DFT results

Compound  Case  Theory  Remark  N↑ − N↓ in the atom's Voronoi cell [electrons]
Si-I  substitutional manganese impurity, charge 0, spin 3/2, about C3v symmetry, nucleus: Si with 4 Si at 2.34 to 2.36 Å, 5.92 Å from the atom with the most spin, mean of 3 alike  r2SCAN on HSE06 geometries  may be spin-contaminated  0.010